- hexagonal NaCrS2 (space group P6_3mc, No. 186): GGA-PBE E_form -0.96 eV/atom
- cubic KFeSiO4 (space group F-43m, No. 216): r2SCAN+U+rVV10 maximum magnetic moment on an individual atom 3.82 μ_B, magnetic polarization J 0.00 T, lowest energy among non-FM spin configurations, referenced to FM -17.8 meV per magnetic atom
- rhombohedral AlS (space group R3m, No. 160): r2SCAN+rVV10 ρ_calc 2.25 g/cm³, E_hull (compound itself excluded from the hull) 39 meV atom⁻¹, cohesive energy (E_coh) 4.42 eV/atom
- triclinic TiCCl6F2 (space group P-1, No. 2): r2SCAN+rVV10 ρ_calc 2.26 g/cm³, E_hull (compound itself excluded from the hull) 33 meV atom⁻¹, cohesive energy (E_coh) 3.74 eV/atom
- Rb2LiGaBr6 (space group Fm-3m): HSE06, on r2SCAN+rVV10's cells dE_g/dP (HSE06) 17.5 meV per GPa
- LaRhSi2 (space group Cmcm): r²SCAN E_form -0.99 eV/atom
- orthorhombic Tm2TeS2 (space group Immm, No. 71): r²SCAN (remark: 4f moments left out) total magnetic moment per atom 0.00 μB/atom
- triclinic Li2(IO3)2(O2) (space group P1, No. 1): GGA-PBEsol total magnetic moment per atom 0.00 μB/atom